Simulation summary

We ran PBEsol on orthorhombic Hf2TiSiO8 (space group #44) (remark: doubtful: the cell and its end members may not have kept one structure) and found that its mixing enthalpy with respect to Immm TiSi3O8 and Immm Hf3TiO8 is 54.67 meV atom⁻¹.